HSE run on wurtzite GaN, complex formed by O at the N position and a Ga vacancy defect, charge -1, spin 1/2, about C1 symmetry, nucleus: Ga with 4 N at 1.92 to 1.96 Å, 1.92 Å from the atom with the most spin finished: ⁶⁹Ga quadrupole coupling constant = 13.9 MHz, η = 0.21, site spin magnetisation (Voronoi-cell integration) = -0.005 electrons, atomic s spin population ρ_s (PAW sphere) = -0.006 electrons, spin-up minus spin-down p occupation in the atom's PAW sphere = -0.012 electrons, d-orbital spin population in the atom's PAW sphere = 0.009 electrons